Computed values

crystal	system	theory	remark	result
uncovered (111) face of iridium	C atom (in C2H6Al; bonded to 3 H and Al, and to Ir of the surface) of the adsorbed product of the step AlHMe2 → AlMe2* + H*, areal coverage of 0.98 per square nanometer	r2SCAN+rVV10	the product may have lower forms	length of the shortest carbon–hydrogen bond 1.09 Å; distance from C to its farthest bonded H neighbor 1.10 Å; length of the C–Al bond 2.32 Å; d(C–Ir_surf) 2.16 Å; height z (z = 0 at the top heavy atom of the adsorbate-free surface) 2.3 Å
α-cristobalite SiO2(101) surface with 4.9 single silanol groups per nm²	C atom (in C4H10AlO3; bonded to 3 H and C; one of 2 alike) of the adsorbed product of the step O-AlEt2* + O3 → O-AlEt(OOOEt)* (earlier: AlEt3 monomer binds at O-H and loses Et as C2H6), areal coverage of 0.61 per square nanometer	r2SCAN+rVV10	the product may have lower forms	length of the shortest carbon–hydrogen bond 1.09 Å; distance from C to its farthest bonded H neighbor 1.10 Å; C-C bond distance 1.54 Å; height z (z = 0 at the top heavy atom of the adsorbate-free surface) 2.9 Å
pristine Cu2O (111) facet	C atom (in C4H10Ga; bonded to 2 H, C and Ga; one of 2 alike) of reacted GaEt3 (split into C4H10Ga (on O) and C2H5CuO (with CuO from the slab, with no bond to the surface)), areal coverage of 0.81 per square nanometer	r2SCAN+rVV10	another termination may be more stable; the surface is metastable, as it has a lower form; includes a rearrangement of the slab; other products may be lower	length of the shortest carbon–hydrogen bond 1.09 Å; distance from C to its farthest bonded H neighbor 1.10 Å; C-C bond distance 1.53 Å; length of the C–Ga bond 1.98 Å; height z (z = 0 at the top heavy atom of the adsorbate-free surface) 2.1 Å
uncovered (110) face of tantalum	C atom (in C4H12NSi; bonded to 3 H and Si, and to Ta of the surface) of reacted SiMe2(NMe2)2 (split into C4H12NSi (on Ta), C2H5N (on Ta) and H (on Ta)), areal coverage of 0.81 per square nanometer	r2SCAN+rVV10	other products may be lower	length of the shortest carbon–hydrogen bond 1.09 Å; distance from C to its farthest bonded H neighbor 1.11 Å; length of the C–Si bond 1.91 Å; d(C–Ta_surf) 2.78 Å; height z (z = 0 at the top heavy atom of the adsorbate-free surface) 2.9 Å
hydroxylated (-111) facet of m-ZrO2 bearing 2.3 terminal and 2.3 bridging OH groups plus 2.3 adsorbed H2O per nm²	C atom (in C2H5Zn; bonded to 3 H and C) of the adsorbed product of the step O-H* + ZnEt2 → O-ZnEt* + C2H6, areal coverage of 0.75 per square nanometer	r2SCAN+rVV10	the product may have lower forms	length of the shortest carbon–hydrogen bond 1.09 Å; distance from C to its farthest bonded H neighbor 1.10 Å; C-C bond distance 1.53 Å; height z (z = 0 at the top heavy atom of the adsorbate-free surface) 1.3 Å